Calculated properties

Within DFT (r2SCAN), dissolved K in Ti5Si3 [P63/mcm] (rich limits set by the pure elements or spontaneous vacancies, ignoring other compounds) (remark: this method missed its lab check) is found to have an equilibrium activation energy of diffusion by Ti vacancies, from its most stable site (Ti-rich) of 5.31 eV and an equilibrium activation energy of diffusion by Ti vacancies, from its most stable site (Si-rich) of 4.00 eV.